Within r2SCAN+rVV10, indium dibromide in Pnna, orthorhombic is found to have a distance between the nearest indium and bromine atoms of 2.52 Å.
the nickel germanide Ni3Ge2 in Pmma, orthorhombic was studied in DFT-r2SCAN, where its distance between the nearest nickel and germanium atoms equals 2.32 Å and its NN Ni–Ni separation equals 2.47 Å.
LaBi3S6 in P21/m was studied in r2SCAN+rVV10, where its distance between the nearest bismuth and sulfur atoms equals 2.66 Å and its distance between the nearest lanthanum and sulfur atoms equals 2.93 Å.
Within r2SCAN+U, the rubidium sodium chromium oxide RbNa2CrO4 in I-42m, tetragonal is found to have a distance between the nearest chromium and oxygen atoms of 1.71 Å, a distance between the nearest sodium and oxygen atoms of 2.31 Å and a distance between the nearest rubidium and oxygen atoms of 2.89 Å.
W2CrLi4SbO12 in P1, triclinic was studied in r2SCAN+U, where its distance between the nearest tungsten and oxygen atoms equals 1.87 Å, its distance between the nearest lithium and oxygen atoms equals 1.93 Å, its distance between the nearest antimony and oxygen atoms equals 1.94 Å and its distance between the nearest chromium and oxygen atoms equals 1.96 Å.
the Ba-Ce-Mg-Bi compound Ba2CeMg2Bi4 in C2/m, monoclinic was studied in r2SCAN+rVV10, where its distance between the nearest magnesium and bismuth atoms equals 2.91 Å, its distance between the nearest cerium and bismuth atoms equals 3.28 Å and its distance between the nearest barium and bismuth atoms equals 3.56 Å.
BaZn in P63/mmc was studied in r2SCAN+rVV10, where its NN Zn–Zn separation equals 2.69 Å and its distance between the nearest barium and zinc atoms equals 3.40 Å.
Within r2SCAN+rVV10, the rubidium samarium uranium sulfide Rb3Sm3US8 in R-3m, rhombohedral is found to have a distance between the nearest uranium and sulfur atoms of 2.73 Å, a distance between the nearest samarium and sulfur atoms of 2.81 Å and a distance between the nearest rubidium and sulfur atoms of 3.33 Å.
Within DFT-r2SCAN, the Mg-Au-Zn compound MgAu3Zn4 in Immm, orthorhombic is found to have a distance between the nearest gold and zinc atoms of 2.67 Å and a distance between the nearest magnesium and gold atoms of 2.75 Å.
Within DFT-r2SCAN, Y3PtAl5 in P-62m is found to have a distance between the nearest platinum and aluminum atoms of 2.71 Å, a NN Al–Al separation of 2.77 Å and a distance between the nearest yttrium and platinum atoms of 2.91 Å.
Within DFT-r2SCAN, FrTl2F7 in Cmmm is found to have a distance between the nearest thallium and fluorine atoms of 2.18 Å and a distance between the nearest francium and fluorine atoms of 3.09 Å.
LaPd2Pt in P4/mmm was studied in DFT-r2SCAN, where its distance between the nearest lanthanum and palladium atoms equals 2.97 Å and its distance between the nearest palladium and platinum atoms equals 2.97 Å.